Computed values

At the HSE06 level, S_{Si} in 4H-SiC (P6₃mc) (4H polytype, quasi-cubic silicon site, -1 charge state, spin-1/2, approximately Cs symmetry) shows a summed spin population Σρ(C) of 0.66 electrons, a summed spin population Σρ(S) of 0.14 electrons and a summed spin population Σρ(Si) of 0.20 electrons.